Computed values

Na2Co(HPO3)2 (P212121) was studied in r2SCAN+U, where its largest sphere-integrated spin magnetic moment equals 2.64 Bohr magnetons, its splitting between spin-up and spin-down bands averaged over the top 1 eV of filled states equals 0.002 eV, its splitting between spin-up and spin-down bands averaged over the bottom 1 eV of empty states equals 0.00 eV and its energy difference E_non-AM − EAM between the most stable non-altermagnetic and altermagnetic orders equals 0.1 meV per magnetic atom.
Within r2SCAN+U, TlCuOsO5 (C2/c) is found to have a DOS at EF of 0.11 per eV per atom.